{"compound": "Y5AgIn4", "space_group": "P4/mmm", "method": "r²SCAN", "shear modulus G [GPa]": 28.6, "Young modulus [GPa]": 74.6, "transverse contraction ratio": 0.30, "mass density [g cm⁻³]": 6.47, "bulk modulus under hydrostatic loading [GPa]": 63.0, "universal anisotropic index": 2.1}
{"compound": "tetragonal ScZr2Ga", "space_group": "P4/mmm, no. 123", "method": "r²SCAN", "shear modulus G [GPa]": 42.8, "Young modulus [GPa]": 110, "transverse contraction ratio": 0.29, "mass density [g cm⁻³]": 6.03, "bulk modulus under hydrostatic loading [GPa]": 85.6, "universal anisotropic index": 0.58}
{"compound": "tetragonal Ti2Pt2Zn", "space_group": "P4/mbm, no. 127", "method": "r²SCAN", "shear modulus G [GPa]": 51.9, "Young modulus [GPa]": 141, "transverse contraction ratio": 0.36, "mass density [g cm⁻³]": 11.3, "bulk modulus under hydrostatic loading [GPa]": 172, "universal anisotropic index": 0.95}
{"compound": "tetragonal FeCoPt", "space_group": "I4mm, no. 107", "method": "r²SCAN", "shear modulus G [GPa]": 78.9, "Young modulus [GPa]": 211, "transverse contraction ratio": 0.33, "mass density [g cm⁻³]": 13.3, "bulk modulus under hydrostatic loading [GPa]": 212, "universal anisotropic index": 2.2}
{"compound": "orthorhombic Ti3ZnO", "space_group": "Cmcm, no. 63", "method": "r²SCAN", "shear modulus G [GPa]": 97.7, "Young modulus [GPa]": 243, "transverse contraction ratio": 0.25, "mass density [g cm⁻³]": 5.58, "bulk modulus under hydrostatic loading [GPa]": 159, "universal anisotropic index": 0.22}
{"compound": "monoclinic Sc2Hf3Fe2", "space_group": "C2/m, no. 12", "method": "r²SCAN", "shear modulus G [GPa]": 42.5, "Young modulus [GPa]": 111, "transverse contraction ratio": 0.31, "mass density [g cm⁻³]": 9.07, "bulk modulus under hydrostatic loading [GPa]": 94.7, "universal anisotropic index": 0.25}
{"compound": "orthorhombic FeRhPd2Pt2", "space_group": "Pmc2_1, no. 26", "method": "r²SCAN", "shear modulus G [GPa]": 87.7, "Young modulus [GPa]": 233, "transverse contraction ratio": 0.33, "mass density [g cm⁻³]": 14.6, "bulk modulus under hydrostatic loading [GPa]": 222, "universal anisotropic index": 0.63}
{"compound": "cubic Ba2InSnO6", "space_group": "Fm-3m, no. 225", "method": "r²SCAN", "shear modulus G [GPa]": 60.3, "Young modulus [GPa]": 156, "transverse contraction ratio": 0.30, "mass density [g cm⁻³]": 6.80, "bulk modulus under hydrostatic loading [GPa]": 129, "universal anisotropic index": 0.31}
{"compound": "HgZnSe2", "space_group": "I-42d", "method": "r2SCAN+rVV10", "shear modulus G [GPa]": 20.1, "Young modulus [GPa]": 54.3, "transverse contraction ratio": 0.35, "mass density [g cm⁻³]": 6.92, "bulk modulus under hydrostatic loading [GPa]": 60.4, "universal anisotropic index": 1.1}
{"compound": "rhombohedral SrNi4O8", "space_group": "R-3m, no. 166", "method": "r2SCAN+U", "shear modulus G [GPa]": 52.7, "Young modulus [GPa]": 135, "transverse contraction ratio": 0.28, "mass density [g cm⁻³]": 4.50, "bulk modulus under hydrostatic loading [GPa]": 96.6, "universal anisotropic index": 2.4}
{"compound": "tetragonal Y5BS4", "space_group": "I4/m, no. 87", "method": "r²SCAN", "shear modulus G [GPa]": 63.9, "Young modulus [GPa]": 156, "transverse contraction ratio": 0.22, "mass density [g cm⁻³]": 4.62, "bulk modulus under hydrostatic loading [GPa]": 92.1, "universal anisotropic index": 0.54}
{"compound": "PrMg", "space_group": "Pm-3m", "method": "r²SCAN", "shear modulus G [GPa]": 23.0, "Young modulus [GPa]": 57.3, "transverse contraction ratio": 0.25, "mass density [g cm⁻³]": 4.54, "bulk modulus under hydrostatic loading [GPa]": 37.6, "universal anisotropic index": 2.3}
{"compound": "rhombohedral HfZr3Mo8", "space_group": "R3m, no. 160", "method": "r²SCAN", "shear modulus G [GPa]": 63.5, "Young modulus [GPa]": 172, "transverse contraction ratio": 0.36, "mass density [g cm⁻³]": 9.28, "bulk modulus under hydrostatic loading [GPa]": 199, "universal anisotropic index": 0.06}
{"compound": "tetragonal VNi4Zn3", "space_group": "P4/mmm, no. 123", "method": "r²SCAN", "shear modulus G [GPa]": 76.8, "Young modulus [GPa]": 202, "transverse contraction ratio": 0.32, "mass density [g cm⁻³]": 8.64, "bulk modulus under hydrostatic loading [GPa]": 182, "universal anisotropic index": 1.5}
{"compound": "Ba3CaMg4", "space_group": "P4/mmm", "method": "r²SCAN", "shear modulus G [GPa]": 12.0, "Young modulus [GPa]": 29.5, "transverse contraction ratio": 0.23, "mass density [g cm⁻³]": 2.91, "bulk modulus under hydrostatic loading [GPa]": 18.3, "universal anisotropic index": 1.7}
{"compound": "tetragonal ScZn2Si", "space_group": "P4/mmm, no. 123", "method": "r²SCAN", "shear modulus G [GPa]": 72.2, "Young modulus [GPa]": 173, "transverse contraction ratio": 0.20, "mass density [g cm⁻³]": 5.40, "bulk modulus under hydrostatic loading [GPa]": 96.0, "universal anisotropic index": 0.06}
{"compound": "monoclinic YScC", "space_group": "C2/m, no. 12", "method": "r2SCAN+rVV10", "shear modulus G [GPa]": 39.5, "Young modulus [GPa]": 101, "transverse contraction ratio": 0.27, "mass density [g cm⁻³]": 3.99, "bulk modulus under hydrostatic loading [GPa]": 71.0, "universal anisotropic index": 2.3}
{"compound": "Y2CuAg3", "space_group": "P4mm", "method": "r²SCAN", "shear modulus G [GPa]": 26.6, "Young modulus [GPa]": 72.2, "transverse contraction ratio": 0.35, "mass density [g cm⁻³]": 7.69, "bulk modulus under hydrostatic loading [GPa]": 81.9, "universal anisotropic index": 1.3}
{"compound": "tetragonal ScTi2Ru3", "space_group": "P4/mmm, no. 123", "method": "r²SCAN", "shear modulus G [GPa]": 96.6, "Young modulus [GPa]": 250, "transverse contraction ratio": 0.29, "mass density [g cm⁻³]": 8.18, "bulk modulus under hydrostatic loading [GPa]": 200, "universal anisotropic index": 0.44}
{"compound": "monoclinic AgInW2O8", "space_group": "P2/c, no. 13", "method": "r²SCAN", "shear modulus G [GPa]": 38.8, "Young modulus [GPa]": 104, "transverse contraction ratio": 0.34, "mass density [g cm⁻³]": 7.89, "bulk modulus under hydrostatic loading [GPa]": 110, "universal anisotropic index": 0.89}
{"compound": "orthorhombic Y2SeS2", "space_group": "Immm, no. 71", "method": "r2SCAN+rVV10", "shear modulus G [GPa]": 28.1, "Young modulus [GPa]": 72.2, "transverse contraction ratio": 0.29, "mass density [g cm⁻³]": 3.91, "bulk modulus under hydrostatic loading [GPa]": 53.1, "universal anisotropic index": 2.0}
{"compound": "Sm2Cr2Fe15", "space_group": "R-3m", "method": "r²SCAN", "shear modulus G [GPa]": 68.8, "Young modulus [GPa]": 176, "transverse contraction ratio": 0.28, "mass density [g cm⁻³]": 7.79, "bulk modulus under hydrostatic loading [GPa]": 133, "universal anisotropic index": 0.07}
{"compound": "orthorhombic Sr6In2Ga", "space_group": "Fmmm, no. 69", "method": "r²SCAN", "shear modulus G [GPa]": 13.8, "Young modulus [GPa]": 33.8, "transverse contraction ratio": 0.22, "mass density [g cm⁻³]": 3.83, "bulk modulus under hydrostatic loading [GPa]": 20.1, "universal anisotropic index": 0.31}
{"compound": "monoclinic Rh6CuZn", "space_group": "C2/m, no. 12", "method": "r²SCAN", "shear modulus G [GPa]": 106, "Young modulus [GPa]": 278, "transverse contraction ratio": 0.31, "mass density [g cm⁻³]": 11.6, "bulk modulus under hydrostatic loading [GPa]": 243, "universal anisotropic index": 0.56}